Computed values

C11H8O4 [P-1] / r²SCAN+rVV10 shifted to the HSE06 gap / direct optical absorption onset E_onset at 1 μm⁻¹ 3.44 eV / calculated absorption onset relative to the band gap 0.28 eV / direct optical absorption onset E_onset at 10 μm⁻¹ 3.47 eV / α_dir(589 nm) 0.00 per μm / η_max of an ideal 0.5 μm thick solar cell (direct transitions only) 1.4 %
orthorhombic BC2Hf4 [Cmcm, No. 63] / r2SCAN / absorption cross section per particle volume (C_abs/V) for a small sphere immersed in water, 400 to 700 nm 16 μm²/μm³ / absorption cross section per particle volume (C_abs/V) for a small sphere immersed in water, 700 to 1350 nm 7.0 μm²/μm³
rhombohedral Br6Li2PbSr [R3, No. 146] / r²SCAN+rVV10 / electric field gradient (EFG) Vzz at strontium nuclei 2.32 ×10²¹ V/m² / Sr-site field-gradient asymmetry parameter 0.00 / size of the Sr NMR quadrupolar coupling CQ 17.1 MHz / maximum strontium nuclear quadrupole resonance (NQR) frequency 2.86 MHz / electric field gradient (EFG) Vzz at lead nuclei 3.70 ×10²¹ V/m² / Pb-site field-gradient asymmetry parameter 0.00
orthorhombic AmBr5Cs2 [Pnma, No. 62] / r²SCAN+rVV10 / Am–Br nearest-neighbor distance 2.79 Å / Cs–Br nearest-neighbor distance 3.56 Å
Ba3Zn5In2O11 [F-43m] / r²SCAN shifted to the HSE06 gap / n(0) 1.95 / clamped-ion dielectric permittivity ε(∞) 3.81 / real refractive index (589 nm) 2.00 / Abbe's number 25 / direct optical absorption onset E_onset at 1 μm⁻¹ 3.42 eV / calculated absorption onset relative to the band gap 0.02 eV
hexagonal Cd3LaP3 [P63/mmc, No. 194] / r2SCAN / hull distance 0.0 meV atom⁻¹ / cohesion energy 3.15 eV/atom / density 5.53 g cm⁻³
hexagonal RbMgF3 [P63/mmc] / r2SCAN / occupation n_4p per Rb atom 6.0 / Rb 4p-band center vs. VBM (occupied states) -6.58 eV / occupation n_2p per F atom 5.8 / F 2p-band center vs. VBM (occupied states) -1.20 eV
tetragonal Br5Cs3Mg [I4/mcm, No. 140] / r²SCAN+rVV10 shifted to the HSE06 gap / n(0) 1.69 / clamped-ion dielectric permittivity ε(∞) 2.86 / real refractive index (589 nm) 1.72 / optical birefringence (λ → ∞) 0.002 / optical anisotropy Δn (589 nm) 0.003 / Abbe's number 38
tetragonal GeMnO4 [I41md, No. 109] / r²SCAN+U / electric field gradient (EFG) Vzz at manganese nuclei -1.21 ×10²¹ V/m² / Mn-site field-gradient asymmetry parameter 0.63 / size of the Mn NMR quadrupolar coupling CQ 9.63 MHz / maximum manganese nuclear quadrupole resonance (NQR) frequency 2.71 MHz / electric field gradient (EFG) Vzz at germanium nuclei -2.91 ×10²¹ V/m² / Ge-site field-gradient asymmetry parameter 0.50
Sr3Ga2Al2 [C2/m] / r2SCAN / calculated bandgap 0.0 eV
Ag5F [Cmmm] / r2SCAN / bare conduction-electron plasma energy Ep 6.05 eV / minimum Drude plasma frequency over polarization directions 4.84 eV / LSPR quality factor −ε′/ε″ (λ = 633 nm) 1.5 / opaque-surface solar absorptance α_sol 32 % / luminous transmittance T_lum for a 10 nm thin film 62 % / width of the hyperbolic region 0.00 eV
triclinic CoO3V [P-1, No. 2] / r²SCAN+U / slope of Eg versus pressure -10.0 meV/GPa / calculated volume deformation potential of the band gap aV 1.82 eV / calculated rate of change of the minimum vertical gap with the natural logarithm of volume 2.04 eV / normalized volume derivative of the magnetic moment, (V/M)(dM/dV) 0.20 / bulk modulus (K) 183 GPa
monoclinic AsBr3Zn3 [Pm, No. 6] / r²SCAN+rVV10 / hole mass along the b-axis 0.15 mₑ / mh* (4° from c*) 2.5 mₑ / hole band mass in a direction inclined at 4° to [100] 2.6 mₑ
orthorhombic Al6Fe5Zn [Cmmm, No. 65] / r2SCAN / calculated bandgap 0.0 eV
C18H12Br2O2 [P21] / r²SCAN+rVV10 shifted to the HSE06 gap / index of refraction at 589 nm along a principal axis tilted 36° from a 1.72 / refractive index nb at 589 nm 2.30 / refractive index at 589 nm at 38° to the c axis 2.50
KDyO2 [R-3m] / r2SCAN (remark: 4f levels left out) / hull distance 0.0 meV atom⁻¹ / density 6.07 g cm⁻³; vs experimental value: density 5.95 g/cm³ (α-NaFeO2 type, powder, directly measured, not X-ray density)